DFT results

| formula | system | method | remark | result |
|---|---|---|---|---|
| antipolar orthorhombic (Pbca) ZrO2 with Mg on 6.25% of the cation sites and compensating vacancies on 3.12% of the O sites | clamped to the polar phase's (111) plane at +2% biaxial strain, in its own lowest orientation, one quasi-random Zr30Mg2O62 cell | r2SCAN+rVV10 | - | mean Bader charge of Mg 1.77 e; mean Bader charge of Zr 2.68 e; mean Bader charge of O -1.35 e |
| bare MgO(100) surface | reaction MgCl2(THF)* + THF(g) → MgCl2(THF)2* at a top Mg atom (originally bonded to 5 O), 1.41 nm² surface cell | r2SCAN+rVV10 | not checked against measurements; a state may be metastable | reaction energy of the ligand's uptake -0.33 eV |
| non-crystalline Zr2Al2O7 | one Kr atom, site of lowest insertion energy in one supercell, nearest atom of the unperturbed glass 2.4 Å from its center, tightest contact Kr–O 2.73 Å, thermal motion neglected | r2SCAN+rVV10 | a learned potential made the glass; bonds of the glass change | Bader charge of Kr -0.02 e; largest displacement of an atom of the glass 0.78 Å; strain energy of the glass 0.46 eV |
| bare Ni(111) | reaction NH3 → NH2* + H* (dissociative adsorption), 0.83 nm² cell | r2SCAN+rVV10 | this method missed its lab check on barriers | activation barrier (from the adsorbed state) 1.28 eV; transition-state energy (relative to the separated reactants) 0.23 eV; reverse barrier 1.29 eV |